First-principles data

- orthorhombic FeCo₂Pt₆ in Fmmm, No. 69: r2SCAN states at the Fermi level 0.45 per eV per atom